Calculated properties

[ωB97M-V//r2SCAN+rVV10] SiHMe3 adsorbed on Si0.5Ge0.5(100), with OH on each dimer's Si and H on its Ge, on alternate sides of the row, coverage 0.82 per nm², reacted: split into SiC3H10O (with OH from the surface, unbound) and H (on Si), 1 Si-H bond opened (remark: not checked against measurements; one random arrangement of the alloy; other products may be lower): reactive adsorption energy from the gas (negative if exothermic) = -0.90 eV
[ωB97M-V//r2SCAN+rVV10] SiI4 adsorbate on a bare m-HfO2(-111) slab, coverage 0.76 per nm², reacted: split into SiI3 (on Hf and O) and I (on Hf), 1 I-Si bond opened (remark: not checked against measurements; other products may be lower): reactive adsorption energy from the gas (negative if exothermic) = -3.57 eV